Computed values

r2SCAN molecular dynamics predicts that the recoil ejection of SiH2F from the surface of Si(111), with one H on each top Si atom, then modified (added HF: 3.5 per nm²) (kick along the outward normal to the group SiH2F as a whole, which has 1 Si-Si bond to the surface and whose Si lies 0.64 Å below the highest atom, 1.15 nm² cell at 0 K) (remark: this method missed its lab check on differences between elements' cohesive energies; the threshold for a recoil of one of its atoms alone could be quite different) has a minimum recoil energy for ejection of 4.61 eV and a ratio of threshold recoil energy to frozen-atom removal energy of 1.54.